First-principles data

According to HSE06 (relaxed in HSE06), an O vacancy in amorphous InGaZnO4 (mean over sites) (remark: a learned potential made the glass; not checked against measurements) has a minimum activation energy for a single vacancy jump, charge state +2 of 0.66 eV.